Compound, Symmetry, System, Theory, Remark, Result
a parallel bilayer of CdBr2 on InSe midway between AbbA BcA and AbbA CaB stacking, -, "sites lettered from the bottom, anions in capitals, strained to a common lattice", optB86b-vdW, not checked against measurements, electrostatic potential step Δφ across the slab (vacuum above minus below) 61.3 mV
elementary step CH3CH(CH)NC(CH3)NCH(CH)CH3* + O* → CH3CH(C)NC(CH3)NCH(CH)CH3* + OH* on Co(0001), -, -, harmonic transition-state theory on RPBE//rev-vdW-DF2, -, log10 of the forward rate constant in site⁻¹ s⁻¹ at 200 °C and unit coverages 0.6; log10 of the forward rate constant in site⁻¹ s⁻¹ at 300 °C and unit coverages 2.8; log10 of the forward rate constant in site⁻¹ s⁻¹ at 400 °C and unit coverages 4.4; log10 of the backward rate constant in site⁻¹ s⁻¹ at 300 °C and unit coverages 3.7
bare m-ZrO2(-111) surface, -, "ordered monolayer of the carboxylic acid C5H10O2 (R-COOH → RCOO* + H*, R = butyl, H* on a surface anion)", optB88-vdW on rev-vdW-DF2 geometries, "not checked against measurements; a small difference, which magnifies errors", ΔE_rxn per additional molecule for a coverage change from 2.25 to 4.51 nm⁻² (exothermic if negative) -1.7 eV
isolated neutral Be–Cl atom pair, -, "lowest state identified, atoms colliding head-on, vs. initial relative kinetic energy", scalar-relativistic LDA, not checked against measurements, r_min(E = 1 eV) 1.285 Å; r_min(E = 3 eV) 1.234 Å; r_min(E = 10 eV) 1.114 Å; r_min(E = 30 eV) 0.932 Å; r_min(E = 100 eV) 0.654 Å; r_min(E = 300 eV) 0.4395 Å
"O vacancy filled by one H in amorphous In-Ga-Zn oxide, In:Ga:Zn atomic ratio 2:1:1", -, "H attached to Ga (1.57 Å) and a second Ga (1.99 Å), 2.46 Å from the closest O, charge state q = 0", r²SCAN, a learned potential made the glass, Bader charge of H -0.44 e
wurtzite AlN with Mg on 8.33% of the cation sites and Ti on 8.33% of the cation sites, -, "(0001) film at +1% biaxial strain, one quasi-random Al40Mg4Ti4N48 cell", r²SCAN, not checked against measurements, "ε_⊥^S (static, E ⊥ c) 8.76; static dielectric constant parallel to c at constant strain, ε_∥^S 11.30"
amorphous InGaZnO4, -, "O atom (bonded to 1 In and 2 Ga; 3.80 Å from the defect) at an O vacancy (charge 0; the missing O was bonded to 3 In and 1 Ga; nearest metals In at 1.7 Å, In at 2.2 Å, Ga at 2.2 Å, In at 2.3 Å and Ga at 3.5 Å)", LAK on r²SCAN geometries, such values missed their lab check; a learned potential made the glass; it may ionize in a larger cell, ¹⁷O quadrupole coupling constant (C_Q) 4.80 MHz
a-Al2O3 with an OH site density of 7.2 sites/nm², -, "reaction [C2H5O]* + MoOCl4 → Cl* + [C2H5O]MoOCl3 at a full inhibitor layer of ethanol (bound by EtOH + OH* → C2H5O* + H2O; 5.4 per nm²), less one molecule per cell,, A = 1.11 nm² per cell", r²SCAN+rVV10, an unconfirmed saddle; one patch of a glass that a learned potential made; the slab has a lower form, reacting Mo-O distance at the transition state 3.02 Å; reacting Cl-Al distance at the transition state 2.69 Å; reacting Mo-Cl distance at the transition state 2.43 Å
Ca2Pd2Cd, "Immm, orthorhombic", r2SCAN-optimized geometry with lattice parameters a < b < c, r²SCAN + spin-orbit coupling, -, "specific Sharvin conductance, (001) plane 0.398 ×10¹⁵ S/m²; specific Sharvin conductance, (100) plane 0.604 ×10¹⁵ S/m²; specific Sharvin conductance, (010) plane 0.507 ×10¹⁵ S/m²; specific Sharvin conductance, (110) plane 0.586 ×10¹⁵ S/m²; specific Sharvin conductance, (101) plane 0.601 ×10¹⁵ S/m²; specific Sharvin conductance, (011) plane 0.490 ×10¹⁵ S/m²"
titanium disilicide, "Cmcm, orthorhombic", V_{Ti} center, RPBE, the same calculation in r2SCAN missed its lab check on diffusion in compounds; a lower path may exist, "migration barrier along the a axis 3.75 eV; Q_a (E_f + E_m), stoichiometric crystal at 300 °C 4.56 eV; activation energy for migration along [010] 6.13 eV; activation energy for diffusion along b (formation + migration), stoichiometric crystal at 300 °C 6.94 eV; migration barrier along c 3.81 eV; defect formation energy plus migration barrier along the c axis, stoichiometric crystal at 300 °C 4.62 eV"
substitutional F at the O site in a-InGaZnO with In:Ga:Zn = 1:4:1, -, O site originally coordinated by two Ga at 1.87 and 2.10 Å and one In at 2.18 Å, HISS, a learned potential made the glass; not checked against measurements; one site in one model, (+1/−1) CTL below the CBM -0.69 eV
amorphous Ga-Zn mixed oxide with a molar Ga-to-Zn ratio of 5:1, -, "O atom (bonded to 3 Ga; to 4 Ga without the defect; 3.97 Å from the defect) at interstitial H (charge +1; as a hydroxyl; nearest metals Ga at 2.3 Å, Ga at 2.4 Å, Zn at 2.4 Å, Ga at 2.7 Å and Ga at 2.8 Å)", LAK on r²SCAN geometries, such values missed their lab check; a learned potential made the glass, ¹⁷O quadrupole coupling constant (C_Q) 2.78 MHz
monoclinic hafnium oxide, "P2_1/c, monoclinic", "Br_{O} center, O site type: 3 × Hf at mean 2.08 Å, spin polarization 0 μB at q = +3 and 1 μB at q = +2", DD-r²SCAN, it has rearranged away from the named sites; a lower electronic state was found; one charge is never the lowest (negative U); the host also self-traps holes; such values missed their lab check, optical ionization energy (vertical) for hole detrapping from charge +3 4.54 eV
the gas-phase silylation Ti(N(CH3)2)2Cl2 + SiH4 → Ti(N(CH3)2)(SiH3)Cl2 + HN(CH3)2, -, -, r²SCAN-D4//ωB97X-D3(BJ), not checked against measurements, singlet TS enthalpy relative to isolated reactants (T = 298 K) 129.1 kJ mol⁻¹
methylated a-SiO2 (SiOCH model) with 2.8 Si-CH3 and 1.4 OH per nm², -, "reaction O-H* + Ru(tmm)(CO)3 → O-Ru(CO)3(tmm·H)* (Ru(tmm)(CO)3 = tricarbonyl(trimethylenemethane)ruthenium) at a full inhibitor layer of benzoic acid (bound by PhCOOH + OH* → C7H5O2* + H2O; 0.7 per nm²), surface cell area 1.45 nm², p = 10 Pa", transition-state theory on rev-vdW-DF2//r²SCAN+rVV10, not checked against measurements; one patch of a glass that a learned potential made; the slab may have a lower form; with estimated vibrations, log10(k/s⁻¹) from the adsorbed state at 250 °C -4.9
C at the (11-23)[1-100] symmetric tilt grain boundary in hcp Ru, -, one solute atom per 0.83 nm², r²SCAN, this method missed its lab check, energy change on moving the solute from an interstitial site in bulk Ru to the most stable segregation site -1.21 eV
surface-bound Rh(C2H4)2(acac) on Rh(111), -, acac: acetylacetonate, detailed balance with unit sticking on r²SCAN+rVV10//rev-vdW-DF2, the same calculation in rev-vdW-DF2 missed its lab check on binding energies; the slab's lower magnetic state isn't used, log10 k_des(200 °C) in s⁻¹ -13.2; log10 k_des(300 °C) in s⁻¹ -7.4; log10 k_des(400 °C) in s⁻¹ -3.3
silicon-I, -, "(F_{i} + C_{Si}) complex, charge state +1", r²SCAN, such values missed their lab check; one k-point can split like atoms by about 0.3 eV; the frozen core may make Si's shifts 10 to 20% too large, Si 2p binding-energy shift from the defect-free crystal in the initial-state approximation (average of 2 atoms 3.7 Å from the defect center) 0.25 eV; Si 2p binding-energy shift from the defect-free crystal in the initial-state approximation (average of 2 atoms 4.4 Å from the defect center) 0.26 eV; Si 2p E_B(defective) − E_B(pristine) in the initial-state picture for an atom 4.8 Å from the defect centre 0.32 eV; Si 2p E_B(defective) − E_B(pristine) in the initial-state picture for an atom 5.0 Å from the defect centre 0.39 eV
wurtzite GaN, P63mc, "vacancy of N next to interstitial H, in its lowest form at each charge", DD-r²SCAN, not checked against measurements, "V_rel (q = 0) 1.7 Å3; biaxial strain coefficient of the formation energy, (001) plane, tensile strain positive, charge state q = 0 -61 meV/%; minimum ∂E_form/∂ε over orientations, uniaxial tension along [100] with lateral relaxation, charge state 0 -41 meV/%; strain derivative of the defect formation energy for uniaxial stress along [100] (tensile strain positive), charge state 0, maximum over defect orientations 20 meV/%"
gas-phase reaction BBr → B + Br, -, -, PBE0-D3(BJ), -, "B-Br bond length to the leaving ligand in the reactant 1.889 Å; sum of Wiberg-Mayer bond orders to the leaving ligand 1.64; relaxed force constant of the dissociating bond 266 N/m; Bader charge of the leaving ligand in the reactant -0.66 e; vertical bond dissociation energy, electronic energy only 443 kJ mol⁻¹"
the reaction Mo(N(CH3)2)4* + H* → Mo(N(CH3)2)3* + HN(CH3)2* on Mo(110) precovered with 4.6 H per nm², -, 1.75 nm² cell, r²SCAN+rVV10//rev-vdW-DF2, the same calculation in rev-vdW-DF2 missed its lab check on clean surfaces' barriers, ΔE‡ from the separately adsorbed reactants 1.35 eV
gaseous BF(NH3), -, name: amminefluoroboron, binary-encounter-Bethe (BEB) theory on Hartree-Fock orbitals with an ωB97M-V threshold, not checked against measurements, total cross section for ionization by electron impact at 70 eV 5.87 Å²; total cross section for ionization by electron impact at 100 eV 5.85 Å²; total cross section for ionization by electron impact at 200 eV 4.84 Å²; total cross section for ionization by electron impact at 500 eV 2.95 Å²; total cross section for ionization by electron impact at 1000 eV 1.82 Å²
the gas-phase reaction Hdmap → CH3C(CH2)OH + HN(CH3)2, -, Hdmap: 1-dimethylamino-2-propanol, r²SCAN-D4//PBE0-D3(BJ), not checked against measurements, reaction enthalpy at 298 K 59.1 kJ mol⁻¹
amorphous InGaZnO_x (In/Ga/Zn molar ratio 3/1/2), -, "Ga atom (bonded to 4 O; 3.06 Å from the defect) at interstitial H (charge +1; as a hydroxyl; nearest metals Zn at 2.2 Å, Ga at 2.5 Å, Ga at 2.8 Å, Zn at 2.8 Å and In at 3.0 Å)", r²SCAN, "not checked against measurements; a learned potential made the glass; without the cell's charged background, about 0.2 eV higher per unit of positive charge; with the core hole its sign may differ", initial-state ΔBE(Ga 1s) vs. the Ga mean in the defect-free film -0.02 eV; defect-induced initial-state shift in the Ga 1s binding energy of the same atom -0.07 eV